Measurements on Bi2S3 (Pnma) find a band gap of 1.3 eV (direct). According to HSE06+D3(BJ), bismuthinite (Bi2S3) (Pnma, no. 62) has a computed energy gap of 2.03 eV.
At the G0W0+BSE level, Ba2HfGeO6 (P4/mmm) shows a reflectivity at 589 nm of 12.27 % and a n(589 nm) of 2.079.
At the HSE06 hybrid DFT level, hexagonal Ag12Al5Ga (P-62m, no. 189) shows a DOS within ~0.4 eV of EF of 0.245 states/eV per atom.
At the DFT (PBEsol) level, monoclinic Sr3WO6 (C2/m, no. 12) (under biaxial strain of +1% in the (010) plane) shows a mean atomic volume of 14.9 Å3/atom.
At the DFT (PBEsol) level, tetragonal NiRu4 (I4/mmm, no. 139) shows a mean atomic volume of 12.9 Å3/atom.
At the HISS level, rhombohedral Rh2RuAl4 (R3m, no. 160) (remark: doubtful: the average over energy may be far from the value at the Fermi level itself, and can even change the other way) shows a DOS within ~0.2 eV of EF of 0.399 states/eV per atom.
At the r2SCAN meta-GGA level, trigonal Cd6Ag2Ga (P-3m1, no. 164) shows a crystallographic density Dx of 8.829 g cm⁻³, a mean nearest-neighbor separation of 2.865 angstrom, a cell length a of 4.881 angstrom, a lattice parameter c of 8.749 angstrom and an average of the 14 shortest interatomic distances from the Cd site of 3.169 angstrom.
According to HSE06 hybrid DFT, orthorhombic TaNbAl6 (Amm2, no. 38) (remark: doubtful: it includes the strain energy of another functional's geometry) has a formation energy from the elements of -0.46 eV atom⁻¹.
At the MACE-MPA-0 (machine-learned potential) level, monoclinic MnFe6 (C2/m, no. 12) (uniaxial [010] strain of +3%, laterally clamped) (remark: not the ground state) shows a strain-induced change in total energy of 5.593 meV/atom and a tension-positive uniaxial stress of 5.191 GPa.
According to rVV10, monoclinic C6H4N2Se (P2_1/c, no. 14) (external pressure of 3 GPa) (remark: doubtful: two programs disagree under rVV10) has an electron effective mass of 2.63 m0.
At the B1WC level, trigonal CuAlF6 (P-3, no. 147) (remark: doubtful) shows a net spin moment of 0.08 μB/atom.
At the evGW0@PBEsol level, BaSrAg2O8 (P1) (on the lattice of BaSrCu2O8) shows a computed energy gap of 2.08 eV.
At the MS2 level, cubic Cs2SiH6 (Fm-3m, no. 225) (uniaxial [001] strain of +2%, laterally clamped) shows a strain-induced change in total energy of -0.083 meV/atom and a tension-positive uniaxial stress of 0.559 GPa.
At the HSE06 hybrid DFT level, triclinic In5As2P2Sb (P1, no. 1) (P1 ordered phase, 44% dissimilar pairs) shows a formation energy from the elements of -0.31 eV atom⁻¹.
According to HSE06 hybrid DFT, trigonal Sr3Sc3Ge2NbO14 (P321, no. 150) has a mean atomic volume of 14.3 Å3/atom.
At the DFT (PBEsol) level, orthorhombic Nb2PtNi3 (Pmm2, no. 25) shows a formation energy from the elements of -0.38 eV atom⁻¹.
At the LAK level, LaCoNb2O7Br (P4/mmm) (+1.5% biaxial strain in the (001) plane) shows a DOS within ~0.4 eV of EF of 0.243 states/eV per atom, a spin polarization ratio near the Fermi energy of -96.01 % and a maximum site-projected spin moment of 2.674 μ_B.
According to PET-MAD-S 1.6+D3(BJ) (machine-learned potential), orthorhombic TiSSe (I2_12_12_1, no. 24) (ε_[010] = +2%, uniaxial) has a strain-induced change in total energy of 0.582 meV/atom and a tension-positive uniaxial stress of 0.352 GPa.
According to SCAN, monoclinic YSc2AlN4 (C2/m, no. 12) has an electron effective mass of 0.32 m0.
At the r2SCAN meta-GGA level, BaAl4 (I4/mmm) (+1.5% biaxial strain in the (001) plane) shows a DOS within ~0.2 eV of EF of 0.277 states/eV per atom, a strain-induced change in total energy of 3.151 meV/atom and an average in-plane stress (tensile positive) of 1.403 GPa.
At the r2SCAN+D3(BJ) level, orthorhombic TaW3Se8 (Pmm2, no. 25) (under biaxial strain of -0.8% in the (010) plane) shows a strain-induced change in total energy of 1.958 meV/atom and an average in-plane stress (tensile positive) of -1.902 GPa.
According to PET-MAD-S 1.6 (machine-learned potential), Rb2Sc2As2S (I4/mmm) has a lowest optical phonon frequency at Γ (imaginary shown as negative) of -40.64 1/cm.
According to MACE-MPA-0 (machine-learned potential), rhombohedral VSi4C5 (R3m, no. 160) has a C44 of 85.24 GPa, a Poisson's ratio from the Hill-averaged bulk and shear moduli of 0.265, a longitudinal wave velocity of the polycrystalline aggregate of 9.896 km/s, a transverse sound velocity vt of the polycrystalline aggregate of 5.594 km/s and a Debye temperature from elastic wave velocities of 838.1 K.
According to SevenNet-l3i5 (machine-learned potential), orthorhombic Sr6ZnIn (Cmmm, no. 65) (remark: without LO-TO splitting) has a highest phonon wavenumber at q = 0 (without LO–TO splitting) of 110 1/cm.